First-principles data

| Crystal | Symmetry | Method | θ_D^el [K] |
|---|---|---|---|
| ZrPdIn2 | Cmcm | PBEsol | 244.2 |